DFT results

amorphous SiO2 with 4.1 OH per nm², C atom (in C4H11OSi; bonded to 3 H and C) of the adsorbed product of the step O-H* + SiMe3(OEt) → O-SiMe2(OEt)* + CH4, coverage 0.69 per nm²; PBEsol ΔSCF on r²SCAN+rVV10 geometries (remark: not checked against measurements; one small patch, and a learned potential made the glass; the surface is metastable, as it has a lower form; the product may have lower forms); core-level C 1s binding-energy shift (relative to C bonded to 3 H and C in gaseous SiMe3(OEt)): -0.14 eV